First-principles data

Calculations on Ti2Co3Cu2 (R3m, No. 160) with N12 (remark: doubtful: it includes the strain energy of another functional's geometry) yield a formation enthalpy of 0.1 eV atom⁻¹.
Calculations on RhPtCuAl6 (P4mm, No. 99) with MACE-MPA-0 (machine-learned potential) (remark: without LO-TO splitting) yield a maximum zone-center phonon frequency (no LO-TO splitting) of 329 cm-1.